Relaxed structures from a DFT study of interstitial H next to interstitial O in Ga2O3 (C2/m)

They can include metastable forms and reference structures, such as a clean host or a free molecule. Learned potentials proposed many of the starting structures, and made any amorphous part.

A periodic cell (Ga68HO103, charge -1), relaxed in HSE06:
172
Lattice="-3.3507 -4.5598 -11.2842 -1.3888 -12.1593 5.641 -10.8679 6.0797 -5.6454" pbc="T T T"
Ga -13.563 1.54 -15.269
O -13.043 -4.566 -13.483
O -13.029 -1.541 -13.516
O -13.031 1.547 -13.509
Ga -10.172 -0.009 -12.953
Ga -10.162 -3.059 -12.947
O -9.194 -1.526 -12.661
O -9.154 -4.569 -12.649
Ga -13.346 0.002 -12.361
Ga -13.386 -6.075 -12.329
Ga -13.407 -3.028 -12.339
O -11.487 -6.073 -11.655
O -5.392 -4.472 -11.716
O -11.508 -3.041 -11.656
O -11.509 -0.002 -11.654
O -13.535 -7.563 -10.927
O -13.553 -4.56 -10.916
O -7.436 -3 -10.941
O -13.535 -1.546 -10.906
O -7.403 -6.076 -10.799
Ga -5.462 -2.947 -10.341
Ga -11.694 -10.645 -10.235
Ga -11.681 -7.608 -10.247
Ga -11.688 -4.543 -10.249
Ga -11.674 -1.522 -10.241
Ga -11.694 1.531 -10.228
O -9.782 -4.512 -9.953
O -9.783 -7.642 -9.95
Ga -5.635 -6.079 -9.925
O -3.663 -6.077 -9.905
O -9.763 -1.513 -9.91
O -9.78 1.516 -9.917
Ga -8.903 -6.077 -9.683
Ga -8.758 -9.137 -9.628
Ga -8.752 -3.022 -9.631
Ga -8.775 0.008 -9.633
O -5.612 -7.838 -9.154
O -5.617 -4.318 -9.158
O -12.022 -12.165 -9.08
O -12.039 -9.121 -9.087
O -11.971 -6.075 -9.08
O -12.023 -3.033 -9.078
O -5.863 -1.462 -9.109
O -12.018 -0.001 -9.087
O -12.017 3.053 -9.082
O -6.449 -6.079 -7.957
O -8.342 -12.152 -7.86
H -7.433 -6.08 -7.865
O -8.313 0.004 -7.861
O -8.35 -9.097 -7.84
O -8.779 -6.078 -7.819
O -8.339 -3.062 -7.843
Ga -5.421 -10.615 -7.323
Ga -11.615 -9.147 -7.31
Ga -5.439 -7.545 -7.298
Ga -11.549 -6.075 -7.296
Ga -5.439 -4.614 -7.302
Ga -11.597 -3.004 -7.302
Ga -5.421 -1.541 -7.333
Ga -11.541 0.012 -7.323
Ga -11.566 3.052 -7.307
O -10.555 1.529 -7.059
O -4.43 -12.144 -7.019
O -10.588 -10.643 -7.023
O -4.447 -9.106 -6.967
O -4.453 -3.052 -6.972
O -10.566 -1.51 -7.023
O -10.572 4.568 -7.019
O -10.657 -7.64 -6.95
O -4.309 -6.079 -6.906
O -10.649 -4.514 -6.943
Ga -8.673 -13.671 -6.702
Ga -8.671 -10.641 -6.696
Ga -2.557 -3.045 -6.679
Ga -8.647 -1.514 -6.701
Ga -8.661 1.521 -6.684
Ga -8.76 -7.647 -6.605
Ga -8.751 -4.511 -6.604
O -6.762 -13.632 -6.042
O -6.779 -10.634 -6.023
O -12.927 -9.124 -5.998
O -12.91 -6.072 -6.005
O -6.765 -1.527 -6.026
O -6.773 1.517 -6.01
O -6.823 -7.647 -5.945
O -6.815 -4.514 -5.94
O -8.831 -12.145 -5.295
O -8.867 -9.14 -5.266
O -8.858 -6.078 -5.252
O -2.68 -4.539 -5.257
O -8.851 -3.023 -5.264
O -2.705 -1.509 -5.268
O -8.793 -0.027 -5.297
O -8.835 3.037 -5.275
Ga -6.924 -12.116 -4.611
Ga -6.94 -9.093 -4.596
Ga -13.075 -7.598 -4.606
Ga -6.956 -6.075 -4.58
Ga -6.929 -3.054 -4.595
Ga -6.917 -0.014 -4.617
Ga -6.957 3.032 -4.589
O -4.929 -15.121 -4.358
O -11.059 1.444 -4.363
O -5.007 -12.128 -4.275
O -11.147 -1.538 -4.269
O -5.018 -0.009 -4.273
O -5.03 -9.105 -4.247
O -11.169 -7.602 -4.245
O -5.047 -6.084 -4.25
O -11.166 -4.57 -4.246
O -5.024 -3.038 -4.24
Ga -3.99 -13.627 -3.968
Ga -4.03 -10.611 -3.977
Ga -10.194 -9.126 -3.957
Ga -4.029 -7.589 -3.995
Ga -4.044 -4.568 -3.996
Ga -10.179 -3.055 -3.959
Ga -4.031 -1.525 -3.958
Ga -10.11 -0.047 -3.979
Ga -10.216 3.023 -3.988
Ga -10.187 -6.088 -3.942
O -7.282 -10.613 -3.448
O -7.315 -7.592 -3.414
O -7.294 -4.556 -3.404
O -7.268 -1.526 -3.443
O -7.261 1.497 -3.442
O -3.576 -13.665 -2.188
O -3.576 -10.633 -2.201
O -9.705 -9.118 -2.196
O -3.587 -7.605 -2.211
O -9.702 -6.087 -2.186
O -3.6 -4.587 -2.221
O -9.699 -3.043 -2.196
O -3.594 -1.521 -2.175
O -3.602 1.543 -2.224
Ga -6.827 -10.644 -1.673
Ga -6.842 -7.602 -1.653
Ga -6.795 -1.524 -1.673
Ga -6.809 -4.555 -1.643
O -5.839 -12.161 -1.38
O -5.846 -9.121 -1.372
O -5.848 -6.09 -1.358
O -11.941 -4.553 -1.412
O -5.808 -3.039 -1.35
Ga -3.938 -6.09 -1.058
Ga -3.932 -12.153 -1.037
Ga -3.939 -9.115 -1.048
Ga -10.063 -7.603 -1.024
Ga -10.049 -4.566 -1.037
Ga -3.877 -3.065 -1.039
Ga -3.875 0.021 -1.036
O -2.056 -9.107 -0.353
O -2.026 -6.119 -0.392
O -8.167 -4.566 -0.36
O -2.045 -3.119 -0.425
O -8.172 -7.604 -0.349
O -4.089 -4.596 0.349
O -4.098 -10.636 0.357
O -4.1 -7.607 0.357
O -10.226 -6.084 0.366
Ga -2.116 -4.649 0.948
Ga -2.206 -10.651 1.042
Ga -2.201 -7.628 1.05
O -6.431 -9.12 1.36
O -6.428 -6.08 1.38
Ga -5.443 -7.602 1.649
Ga -5.44 -10.636 1.651
O -2.547 -12.162 2.195
O -2.544 -9.136 2.203
O -2.524 -6.127 2.188
Ga -2.085 -12.152 3.971
Ga -2.053 -9.107 3.964

A periodic cell (Ga68HO103, net moment 1 μB), relaxed in HSE06:
172
Lattice="-3.3507 -4.5598 -11.2842 -1.3888 -12.1593 5.641 -10.8679 6.0797 -5.6454" pbc="T T T"
Ga -13.527 -1.522 -15.256
Ga -13.534 1.533 -15.24
O -13.058 -4.586 -13.472
O -13.067 -1.596 -13.482
O -13.097 1.329 -13.472
Ga -10.19 -3.048 -12.943
Ga -10.194 -0.011 -12.937
O -9.191 -4.563 -12.667
O -9.204 -1.531 -12.651
Ga -13.411 -6.105 -12.326
Ga -13.424 -3.09 -12.306
Ga -13.425 -0.109 -12.311
O -5.411 -4.581 -11.68
O -11.503 -6.085 -11.635
O -11.524 -3.064 -11.636
O -11.522 -0.036 -11.623
O -13.551 -7.606 -10.962
O -7.435 -6.08 -10.953
O -13.578 -4.603 -10.871
O -7.459 -3.049 -10.93
O -13.58 -1.553 -10.905
Ga -11.66 -10.661 -10.253
Ga -11.616 -7.628 -10.296
Ga -5.542 -6.089 -10.26
Ga -5.6 -3.056 -10.255
Ga -11.666 -4.552 -10.244
Ga -11.678 -1.522 -10.221
Ga -11.668 1.512 -10.221
O -9.721 -7.586 -9.958
O -3.643 -6.087 -9.923
O -9.759 -4.559 -9.912
O -9.77 -1.519 -9.902
O -9.767 1.524 -9.887
Ga -8.79 -9.13 -9.635
Ga -8.753 -6.07 -9.635
Ga -8.783 -3.035 -9.618
Ga -8.787 0.002 -9.61
O -12.012 -12.169 -9.077
O -11.805 -9.133 -9.129
O -5.903 -7.607 -9.091
O -5.921 -4.586 -9.092
O -12.001 -3.044 -9.071
O -5.918 -1.531 -9.081
O -12.018 0.001 -9.067
O -12.041 3.057 -9.09
O -11.907 -6.096 -9.035
H -13.244 -6.365 -8.619
O -14.155 -8.574 -8.245
O -8.343 -9.125 -7.859
O -8.306 -3.026 -7.851
O -8.342 -12.164 -7.846
O -8.345 -6.079 -7.848
O -8.322 0.009 -7.84
Ga -5.457 -13.682 -7.301
Ga -5.456 -10.658 -7.296
Ga -11.586 -9.13 -7.32
Ga -5.452 -7.627 -7.315
Ga -5.431 -4.582 -7.328
Ga -11.573 -3.015 -7.291
Ga -5.425 -1.517 -7.319
Ga -11.561 0.014 -7.293
Ga -11.568 3.053 -7.317
Ga -11.444 -6.06 -7.224
O -4.441 -3.052 -7.05
O -4.45 -12.171 -7.041
O -10.597 -10.652 -7.001
O -4.46 -9.142 -7.009
O -10.568 -7.626 -6.979
O -4.472 -6.114 -7.002
O -10.541 -4.509 -6.993
O -10.57 -1.504 -7.013
O -10.577 1.537 -7.018
O -10.58 4.57 -7.023
Ga -8.684 -13.685 -6.696
Ga -8.687 -10.639 -6.698
Ga -8.658 -7.612 -6.692
Ga -8.633 -4.543 -6.694
Ga -8.659 -1.511 -6.69
Ga -8.665 1.529 -6.686
Ga -2.553 -3.183 -6.627
O -6.816 -13.693 -6.03
O -6.814 -10.631 -6.024
O -12.883 -9.154 -5.973
O -6.79 -7.606 -6.015
O -12.874 -6.037 -6.015
O -6.765 -4.559 -6.021
O -6.757 -1.509 -6.015
O -6.771 1.52 -6.006
O -2.682 -1.502 -5.413
O -8.851 -12.163 -5.28
O -8.839 -9.12 -5.279
O -8.831 -6.07 -5.286
O -2.705 -4.588 -5.253
O -8.808 -3.023 -5.288
O -8.823 0.006 -5.276
O -8.83 3.04 -5.271
Ga -6.991 -12.163 -4.608
Ga -6.955 -9.125 -4.601
Ga -13.057 -7.597 -4.626
Ga -6.944 -6.081 -4.612
Ga -6.923 -3.028 -4.612
Ga -6.932 0.001 -4.607
Ga -6.944 3.035 -4.591
O -5.109 -15.247 -4.379
O -5.119 -12.177 -4.388
O -5.053 -9.138 -4.282
O -11.155 -7.588 -4.266
O -5.039 -6.091 -4.279
O -11.142 -4.553 -4.27
O -5.005 -3.036 -4.313
O -11.141 -1.515 -4.27
O -5.008 -0.008 -4.315
O -11.156 1.513 -4.269
Ga -4.109 -13.726 -4.092
Ga -10.169 -9.112 -3.974
Ga -4.07 -7.624 -3.969
Ga -10.156 -6.075 -3.971
Ga -4.061 -4.573 -3.971
Ga -10.149 -3.032 -3.989
Ga -4.003 -1.521 -4.042
Ga -10.158 0.003 -3.968
Ga -4.099 -10.695 -3.933
O -7.3 -7.591 -3.451
O -7.269 -4.549 -3.466
O -7.27 -1.516 -3.45
O -7.305 -10.635 -3.435
O -7.271 1.509 -3.439
O -3.334 -12.635 -2.697
O -3.582 -1.517 -2.255
O -3.644 -10.389 -2.173
O -9.715 -9.107 -2.198
O -3.584 -7.515 -2.208
O -9.705 -6.082 -2.199
O -3.583 -4.534 -2.212
O -9.687 -3.042 -2.221
O -3.598 1.516 -2.208
Ga -6.823 -10.619 -1.669
Ga -6.86 -7.571 -1.673
Ga -6.822 -4.548 -1.693
Ga -6.827 -1.519 -1.674
O -5.801 -12.147 -1.43
O -5.844 -6.066 -1.397
O -11.964 -4.556 -1.413
O -5.831 -3.033 -1.405
O -5.879 -9.078 -1.346
Ga -10.05 -4.558 -1.057
Ga -3.923 -3.019 -1.065
Ga -3.928 -0.011 -1.074
Ga -3.92 -11.96 -1.003
Ga -3.955 -8.979 -1.02
Ga -10.068 -7.592 -1.031
Ga -3.933 -6.027 -1.043
O -8.183 -7.588 -0.359
O -2.034 -6.064 -0.355
O -8.155 -4.558 -0.4
O -2.039 -3.038 -0.374
O -2.026 -9.083 -0.337
O -4.085 -10.604 0.397
O -4.086 -7.577 0.369
O -10.219 -6.059 0.382
O -4.089 -4.556 0.352
Ga -2.2 -4.564 1.044
Ga -2.182 -10.613 1.065
Ga -2.181 -7.587 1.055
O -6.39 -6.103 1.328
O -6.423 -9.124 1.375
Ga -5.446 -10.641 1.671
Ga -5.428 -7.611 1.666
O -2.55 -12.161 2.184
O -2.552 -9.107 2.208
O -2.548 -6.08 2.207
Ga -2.094 -12.154 3.967

A periodic cell (Ga68HO103, charge +2, net moment 1 μB), relaxed in HSE06:
172
Lattice="-3.3507 -4.5598 -11.2842 -1.3888 -12.1593 5.641 -10.8679 6.0797 -5.6454" pbc="T T T"
Ga -13.523 1.508 -15.288
O -13.062 -4.572 -13.481
O -13.065 -1.519 -13.488
O -13.055 1.548 -13.517
Ga -10.155 -3.029 -12.971
Ga -10.149 0.019 -12.987
O -9.233 -4.569 -12.606
O -9.207 -1.51 -12.628
Ga -13.45 -3.029 -12.36
Ga -13.407 0.038 -12.377
Ga -13.471 -6.105 -12.346
O -11.496 -6.154 -11.654
O -11.514 0.042 -11.705
O -5.41 -4.563 -11.639
O -11.507 -3.022 -11.613
O -13.571 -7.606 -10.911
O -7.456 -6.077 -10.922
O -13.574 -4.616 -10.947
O -7.483 -3.058 -10.908
O -13.535 -1.555 -10.898
Ga -11.608 -4.627 -10.575
Ga -11.646 -1.346 -10.371
Ga -11.674 -10.685 -10.251
Ga -11.644 -7.739 -10.305
Ga -5.556 -6.081 -10.236
Ga -5.595 -3.053 -10.228
Ga -11.682 1.595 -10.241
O -9.779 -7.603 -9.896
O -3.643 -6.091 -9.905
O -9.846 -4.583 -9.857
O -9.804 -1.517 -9.89
O -9.776 1.541 -9.927
Ga -8.767 -9.128 -9.625
Ga -8.772 -6.089 -9.62
Ga -8.811 -3.046 -9.613
Ga -8.794 0.017 -9.619
O -12.034 -12.179 -9.096
O -12.012 -9.171 -9.088
O -5.896 -7.599 -9.085
O -5.907 -4.568 -9.069
O -5.908 -1.527 -9.075
O -12.005 0.058 -9.103
O -12.036 3.085 -9.083
O -12.125 -6.328 -8.927
O -12.24 -3.867 -8.873
H -13.024 -6.637 -8.682
O -12.031 -2.596 -8.715
O -8.308 -9.119 -7.853
O -8.322 -6.074 -7.851
O -8.301 0.029 -7.858
O -8.336 -12.163 -7.844
O -8.335 -3.024 -7.849
Ga -5.476 -13.685 -7.276
Ga -5.465 -10.633 -7.299
Ga -11.542 -9.11 -7.318
Ga -5.439 -7.589 -7.315
Ga -5.398 -4.546 -7.312
Ga -5.428 -1.519 -7.312
Ga -11.577 0.047 -7.318
Ga -11.566 3.066 -7.307
Ga -11.474 -6.06 -7.15
O -4.483 -12.163 -7.028
O -10.566 -10.629 -7.02
O -4.464 -9.119 -7.015
O -10.536 -7.604 -6.993
O -4.434 -6.078 -7.015
O -10.511 -4.527 -6.993
O -4.409 -3.02 -7.039
O -10.499 -1.412 -6.952
O -10.577 1.55 -7.025
O -10.577 4.577 -7.013
Ga -11.378 -2.957 -6.808
Ga -8.68 -13.678 -6.685
Ga -8.662 -10.635 -6.693
Ga -8.63 -7.606 -6.687
Ga -8.586 -4.556 -6.685
Ga -2.507 -3.009 -6.716
Ga -8.594 -1.479 -6.691
Ga -8.667 1.538 -6.692
O -6.812 -13.696 -5.988
O -6.792 -10.642 -6.001
O -12.897 -9.082 -6.028
O -6.766 -7.588 -6.008
O -12.901 -6.046 -5.986
O -6.741 -4.543 -6.012
O -6.757 -1.523 -6.006
O -6.778 1.523 -6.001
O -8.85 -12.163 -5.278
O -8.821 -9.114 -5.282
O -8.811 -6.066 -5.283
O -2.683 -4.547 -5.299
O -8.826 -3.035 -5.28
O -2.693 -1.496 -5.309
O -8.807 0.012 -5.27
O -8.832 3.04 -5.288
Ga -6.982 -12.162 -4.589
Ga -6.948 -9.121 -4.593
Ga -13.064 -7.567 -4.591
Ga -6.926 -6.084 -4.593
Ga -6.918 -3.043 -4.605
Ga -6.937 0.007 -4.596
Ga -6.944 3.029 -4.615
O -5.064 -15.229 -4.285
O -5.063 -12.169 -4.306
O -5.028 -9.115 -4.296
O -11.155 -7.576 -4.28
O -5.014 -6.072 -4.282
O -11.154 -4.54 -4.287
O -5.011 -3.039 -4.28
O -11.157 -1.552 -4.274
O -5.034 -0.003 -4.261
O -11.155 1.504 -4.265
Ga -4.119 -13.707 -4.031
Ga -4.091 -10.652 -4
Ga -10.166 -9.102 -3.99
Ga -4.051 -7.594 -3.98
Ga -10.152 -6.065 -3.984
Ga -4.019 -4.556 -3.989
Ga -4.03 -1.517 -3.992
Ga -10.164 -0.017 -3.99
Ga -10.169 3.028 -3.99
Ga -10.125 -3.047 -3.936
O -7.277 -4.558 -3.451
O -7.285 -1.529 -3.451
O -7.281 -10.638 -3.439
O -7.273 -7.598 -3.443
O -7.291 1.52 -3.435
O -3.532 -13.612 -2.273
O -3.646 -10.641 -2.215
O -9.71 -9.109 -2.216
O -3.59 -7.616 -2.205
O -9.708 -6.074 -2.213
O -3.567 -4.568 -2.213
O -9.698 -3.05 -2.174
O -3.612 -1.519 -2.206
O -3.627 1.514 -2.191
Ga -6.836 -10.64 -1.665
Ga -6.829 -7.603 -1.667
Ga -6.809 -4.583 -1.684
Ga -6.787 -1.554 -1.706
O -5.845 -12.158 -1.376
O -5.852 -9.122 -1.367
O -5.827 -6.093 -1.381
O -11.976 -4.551 -1.374
O -5.831 -3.065 -1.366
Ga -10.056 -7.6 -1.061
Ga -3.915 -3.052 -1.055
Ga -3.954 -12.134 -1.025
Ga -3.957 -9.115 -1.042
Ga -3.919 -6.084 -1.048
Ga -10.071 -4.586 -1.046
Ga -3.94 -0.009 -1.041
O -8.17 -7.601 -0.371
O -2.034 -6.091 -0.365
O -8.158 -4.588 -0.385
O -2.04 -3.033 -0.365
O -2.063 -9.122 -0.269
O -10.219 -6.078 0.347
O -4.102 -10.635 0.369
O -4.095 -7.603 0.365
O -4.084 -4.561 0.355
Ga -2.197 -4.556 1.04
Ga -2.236 -10.63 1.114
Ga -2.239 -7.591 1.105
O -6.43 -9.119 1.382
O -6.415 -6.082 1.367
Ga -5.446 -10.637 1.668
Ga -5.436 -7.603 1.663
O -2.564 -12.151 2.227
O -2.591 -9.116 2.246
O -2.554 -6.067 2.21
Ga -2.098 -12.153 4.003

A periodic cell (Ga68HO103, charge +1), relaxed in HSE06:
172
Lattice="-3.3507 -4.5598 -11.2842 -1.3888 -12.1593 5.641 -10.8679 6.0797 -5.6454" pbc="T T T"
Ga -13.523 1.506 -15.28
O -13.037 -4.576 -13.515
O -13.06 -1.526 -13.494
O -13.057 1.532 -13.509
Ga -10.165 -3.029 -12.96
Ga -10.15 0.014 -12.971
O -9.226 -4.565 -12.611
O -9.194 -1.514 -12.645
Ga -13.474 -6.104 -12.371
Ga -13.432 -3.05 -12.369
Ga -13.4 0.014 -12.356
O -11.508 0.036 -11.685
O -11.501 -6.134 -11.61
O -5.41 -4.567 -11.639
O -11.515 -3.029 -11.631
O -13.632 -4.662 -11.05
O -13.581 -7.633 -10.923
O -7.459 -6.078 -10.919
O -7.481 -3.056 -10.903
O -13.534 -1.532 -10.916
Ga -11.648 -4.591 -10.498
Ga -11.657 -7.727 -10.299
Ga -11.647 -1.365 -10.312
Ga -11.67 -10.685 -10.245
Ga -5.558 -6.083 -10.238
Ga -5.597 -3.054 -10.229
Ga -11.667 1.595 -10.244
O -9.785 -7.596 -9.883
O -3.644 -6.092 -9.908
O -9.841 -4.573 -9.859
O -9.756 -1.474 -9.933
O -9.755 1.556 -9.925
Ga -8.771 -9.121 -9.622
Ga -8.781 -6.075 -9.616
Ga -8.831 -3.028 -9.612
Ga -8.762 0.039 -9.62
O -12.026 -12.179 -9.086
O -12.005 -9.179 -9.084
O -5.898 -7.6 -9.087
O -5.908 -4.571 -9.07
O -5.899 -1.524 -9.081
O -11.995 0.095 -9.093
O -12.029 3.088 -9.084
O -12.518 -3.816 -9.043
O -12.195 -6.396 -8.893
O -11.868 -2.576 -8.811
H -13.06 -6.778 -8.599
O -8.308 -9.116 -7.85
O -8.294 0.031 -7.851
O -8.32 -12.163 -7.842
O -8.32 -6.071 -7.846
O -8.346 -3.018 -7.847
Ga -5.485 -13.696 -7.303
Ga -5.451 -10.64 -7.311
Ga -11.531 -9.114 -7.314
Ga -5.432 -7.594 -7.318
Ga -5.406 -4.557 -7.309
Ga -5.451 -1.534 -7.309
Ga -11.561 0.044 -7.313
Ga -11.564 3.062 -7.307
Ga -11.49 -6.061 -7.166
O -4.492 -12.182 -7.057
O -10.557 -10.634 -7.016
O -4.454 -9.121 -7.038
O -10.535 -7.603 -6.984
O -4.432 -6.082 -7.019
O -10.531 -4.537 -7.012
Ga -11.444 -2.966 -7.045
O -4.421 -3.03 -7.038
O -10.565 1.555 -7.019
O -10.576 4.576 -7.012
O -10.514 -1.414 -6.899
Ga -8.676 -13.676 -6.677
Ga -8.648 -10.634 -6.69
Ga -8.628 -7.602 -6.682
Ga -8.61 -4.549 -6.683
Ga -2.515 -3.028 -6.711
Ga -8.619 -1.482 -6.683
Ga -8.655 1.541 -6.69
O -6.802 -13.698 -5.991
O -6.774 -10.633 -6.005
O -12.894 -9.085 -6.029
O -6.757 -7.589 -6.008
O -12.909 -6.063 -5.984
O -6.749 -4.549 -6.012
O -6.772 -1.53 -5.996
O -6.769 1.528 -5.998
O -8.821 -12.148 -5.281
O -8.805 -9.109 -5.278
O -8.809 -6.068 -5.279
O -2.683 -4.541 -5.297
O -8.82 -3.044 -5.271
O -2.701 -1.509 -5.304
O -8.8 0.02 -5.27
O -8.825 3.044 -5.284
Ga -6.948 -12.153 -4.591
Ga -6.918 -9.123 -4.592
Ga -13.061 -7.567 -4.592
Ga -6.916 -6.084 -4.597
Ga -6.928 -3.043 -4.594
Ga -6.936 0.007 -4.588
Ga -6.934 3.03 -4.607
O -5.067 -15.235 -4.283
O -5.039 -12.15 -4.3
O -4.999 -9.121 -4.293
O -11.148 -7.575 -4.273
O -5.005 -6.078 -4.281
O -11.157 -4.553 -4.279
O -5.016 -3.041 -4.279
O -11.166 -1.538 -4.25
O -11.157 1.51 -4.277
O -5.033 0 -4.249
Ga -4.128 -13.703 -4.042
Ga -4.008 -10.636 -3.989
Ga -10.147 -9.091 -3.985
Ga -4.024 -7.6 -3.98
Ga -10.148 -6.064 -3.978
Ga -4.019 -4.557 -3.99
Ga -10.152 -3.044 -3.964
Ga -4.038 -1.519 -3.985
Ga -10.166 -0.012 -4.004
Ga -10.168 3.029 -3.99
O -7.272 -10.635 -3.436
O -7.26 -7.599 -3.443
O -7.268 -4.564 -3.446
O -7.278 -1.527 -3.435
O -7.281 1.523 -3.433
O -3.551 -13.636 -2.272
O -3.741 -10.68 -2.172
O -9.698 -9.101 -2.21
O -3.597 -7.613 -2.2
O -9.703 -6.073 -2.206
O -3.581 -4.562 -2.21
O -9.698 -3.051 -2.193
O -3.61 -1.519 -2.202
O -3.612 1.514 -2.182
Ga -6.819 -10.641 -1.662
Ga -6.825 -7.601 -1.664
Ga -6.81 -4.577 -1.678
Ga -6.811 -1.541 -1.675
O -5.83 -6.087 -1.374
O -11.981 -4.557 -1.379
O -5.841 -3.054 -1.357
O -5.874 -12.182 -1.348
O -5.854 -9.115 -1.35
Ga -10.054 -7.596 -1.051
Ga -3.92 -6.087 -1.052
Ga -3.923 -3.048 -1.051
Ga -3.982 -12.156 -1.008
Ga -3.944 -9.127 -1.049
Ga -10.075 -4.577 -1.046
Ga -3.944 -0.007 -1.035
O -8.165 -7.596 -0.364
O -2.036 -6.079 -0.37
O -8.158 -4.584 -0.38
O -2.042 -3.032 -0.368
O -2.047 -9.127 -0.316
O -4.101 -10.644 0.385
O -4.087 -7.602 0.361
O -10.219 -6.083 0.353
O -4.09 -4.554 0.357
Ga -2.201 -4.559 1.038
Ga -2.225 -10.634 1.081
Ga -2.221 -7.597 1.073
O -6.42 -9.115 1.39
O -6.408 -6.082 1.372
Ga -5.439 -10.635 1.68
Ga -5.42 -7.601 1.665
O -2.563 -12.152 2.222
O -2.588 -9.123 2.216
O -2.557 -6.072 2.199
Ga -2.102 -12.158 3.996

A periodic cell (Ga68HO103, charge +2, net moment 1 μB), relaxed in HSE06:
172
Lattice="-3.3507 -4.5598 -11.2842 -1.3888 -12.1593 5.641 -10.8679 6.0797 -5.6454" pbc="T T T"
Ga -13.507 1.477 -15.253
O -13.056 -4.572 -13.483
O -13.051 -1.558 -13.5
O -13.084 1.466 -13.469
Ga -10.171 -3.038 -12.964
Ga -10.188 -0.001 -12.943
O -9.189 -4.557 -12.653
O -9.199 -1.518 -12.656
Ga -13.38 -6.087 -12.371
Ga -13.414 -3.053 -12.338
Ga -13.4 -0.066 -12.342
O -5.415 -4.577 -11.654
O -11.52 -3.049 -11.667
O -11.486 -6.094 -11.618
O -11.526 0 -11.636
O -13.523 -7.587 -10.985
O -7.438 -6.087 -10.935
O -13.552 -4.619 -10.868
O -7.47 -3.042 -10.917
O -13.565 -1.543 -10.924
Ga -11.577 -7.682 -10.356
Ga -11.638 -4.489 -10.321
Ga -11.68 -10.661 -10.236
Ga -5.545 -6.102 -10.244
Ga -5.644 -3.087 -10.226
Ga -11.69 -1.502 -10.222
Ga -11.669 1.508 -10.208
O -9.745 -7.592 -9.898
O -3.638 -6.105 -9.908
O -9.777 -4.575 -9.892
O -9.785 -1.519 -9.915
O -9.772 1.529 -9.923
Ga -8.762 -9.127 -9.618
Ga -8.744 -6.074 -9.62
Ga -8.804 -3.036 -9.613
Ga -8.8 0 -9.619
O -12.046 -12.157 -9.074
O -11.986 -9.093 -9.107
O -5.894 -7.613 -9.076
O -5.931 -4.601 -9.071
O -12.01 -3.046 -9.089
O -5.892 -1.538 -9.082
O -12.023 0.004 -9.062
O -12.023 3.057 -9.097
O -11.965 -6.069 -9
H -12.928 -6.17 -8.94
O -14.128 -6.907 -8.041
O -8.305 -3.028 -7.855
O -8.322 0.004 -7.853
O -8.32 -12.163 -7.843
O -8.316 -9.124 -7.845
O -8.326 -6.079 -7.841
Ga -5.439 -10.658 -7.289
Ga -11.554 -9.127 -7.32
Ga -5.43 -7.62 -7.305
Ga -5.43 -4.587 -7.312
Ga -11.569 -3.017 -7.311
Ga -5.437 -1.528 -7.311
Ga -11.555 0.013 -7.289
Ga -11.563 3.056 -7.31
Ga -11.451 -6.056 -7.118
O -4.451 -12.191 -6.969
O -10.582 -10.643 -7.018
O -4.444 -9.143 -6.998
O -10.555 -7.614 -7.006
O -4.44 -6.102 -7.006
O -10.539 -4.514 -7.003
O -4.435 -3.053 -7.037
O -10.571 -1.51 -7.014
O -10.573 1.537 -7.025
O -10.574 4.577 -7.018
Ga -8.684 -13.671 -6.677
Ga -8.665 -10.639 -6.694
Ga -8.631 -7.609 -6.687
Ga -8.619 -4.543 -6.695
Ga -8.658 -1.512 -6.695
Ga -8.662 1.522 -6.696
Ga -2.592 -3.197 -6.548
O -12.939 -9.082 -6.053
O -6.769 -13.682 -5.995
O -6.784 -10.65 -5.998
O -6.766 -7.607 -6.003
O -6.758 -4.562 -6.009
O -6.76 -1.514 -6.009
O -6.773 1.518 -6.008
O -12.885 -6.032 -5.95
O -2.707 -1.5 -5.361
O -8.847 -12.168 -5.279
O -8.824 -9.126 -5.282
O -8.822 -6.079 -5.29
O -8.803 -3.032 -5.294
O -8.822 -0.002 -5.285
O -8.827 3.039 -5.286
O -2.701 -4.591 -5.226
Ga -4.277 -13.765 -4.558
Ga -6.995 -12.155 -4.589
Ga -6.945 -9.122 -4.592
Ga -13.05 -7.586 -4.585
Ga -6.935 -6.088 -4.601
Ga -6.926 -3.035 -4.606
Ga -6.936 0.002 -4.609
Ga -6.949 3.043 -4.596
O -5.125 -15.316 -4.341
O -5.066 -12.18 -4.262
O -5.033 -9.129 -4.265
O -11.147 -7.595 -4.288
O -5.031 -6.091 -4.27
O -11.133 -4.56 -4.254
O -5.008 -3.041 -4.296
O -11.148 -1.526 -4.258
O -5.01 0.01 -4.293
O -11.154 1.502 -4.269
Ga -10.159 -9.118 -3.983
Ga -4.044 -7.608 -3.98
Ga -10.144 -6.087 -3.981
Ga -10.141 -3.036 -4.006
Ga -4.041 -1.516 -3.993
Ga -10.158 -0.008 -3.986
Ga -10.167 3.017 -3.99
Ga -4.07 -10.647 -3.949
Ga -4.066 -4.574 -3.944
O -7.267 -4.559 -3.456
O -7.282 -10.642 -3.432
O -7.288 -7.601 -3.438
O -7.263 -1.518 -3.443
O -7.274 1.516 -3.448
O -3.597 -14.211 -2.613
O -3.604 -10.582 -2.166
O -9.709 -9.117 -2.21
O -3.564 -7.569 -2.213
O -9.699 -6.096 -2.211
O -3.58 -4.553 -2.191
O -9.673 -3.041 -2.233
O -3.585 -1.523 -2.225
O -3.585 1.53 -2.179
Ga -6.828 -10.633 -1.661
Ga -6.834 -7.6 -1.663
Ga -6.788 -4.57 -1.695
Ga -6.802 -1.524 -1.674
O -5.816 -12.165 -1.401
O -5.839 -9.114 -1.362
O -5.828 -6.09 -1.378
O -5.828 -3.044 -1.37
O -11.965 -4.518 -1.348
Ga -10.018 -4.577 -1.117
Ga -3.928 -0.012 -1.058
Ga -3.925 -9.045 -1.046
Ga -10.056 -7.611 -1.043
Ga -3.922 -6.064 -1.037
Ga -3.914 -3.036 -1.042
Ga -4.006 -11.982 -0.833
O -2.031 -9.112 -0.359
O -8.172 -7.593 -0.358
O -2.03 -6.076 -0.351
O -8.143 -4.57 -0.401
O -2.032 -3.039 -0.364
O -4.098 -10.582 0.438
O -4.088 -7.584 0.36
O -10.215 -6.053 0.364
O -4.081 -4.562 0.368
Ga -2.186 -7.579 1.032
Ga -2.166 -10.614 1.082
Ga -2.196 -4.568 1.058
O -6.433 -9.098 1.382
O -6.419 -6.073 1.372
Ga -5.471 -10.612 1.712
Ga -5.427 -7.589 1.665
O -2.54 -12.146 2.222
O -2.556 -9.099 2.181
O -2.534 -6.091 2.219
Ga -2.138 -9.109 3.932
Ga -2.087 -12.141 4.005
